When the Heusler MnNi$_2$Al(110) surface (8.1 Å film) is calculated with PBEsol, the total magnetic moment per atom is 1.01 μB/atom.